DFT results

| compound | symmetry | system | functional | result |
|---|---|---|---|---|
| CuAlTeS | I212121 | - | HSE06 | cell volume per atom 23 A^3/atom |
| Tl2BeSnTe4 | I-42m | (100) surface | r2SCAN+rVV10 | surface energy γ 0.3 J/m^2 |
| Cu6Sn5 | C2/c | (001) surface | r2SCAN | surface energy γ 0.9 J/m^2 |
| Ca3YPt4 | Pm | - | r2SCAN | r2SCAN square-wire resistivity ρ (w = 8 nm, T = 300 K) 23.3 μΩ-cm |